DFT results

Task: estimate the HSE06 on r2SCAN+rVV10 geometries result for an unsupported (112) nanosheet comprising 8 cationic layers of t-Hf$_{0.5}$Zr$_{0.5}$O$_{2}$ (P42/nmc) (indexed with a = 3.6 Å, b = 3.6 Å, c = 5.2 Å, Hf and Zr on alternating planes, each surface with 3 NH in place of O per 37 Å²) (remark: not checked against measurements; it may have no barrier to the lower form; only metastable).
Answer: surface formation energy (mean of both faces, relative to the crystal and free NH3 and H2O at 0 K) 2.64 J/m2 and ΔE vs. bulk m-phase (P21/c) and free NH$_{3}$ and H$_{2}$O at 0 K 880.4 meV per cation